Computed values

DSH run on CaCN2 (calcium carbodiimide) (space group No. 166) finished: calculated band gap = 6.08 eV
r2SCAN+D3(BJ) run on PbCdBr2I2 (space group C2/m), +2.25% shear strain between [010] and [001] finished: calculated band gap = 2.91 eV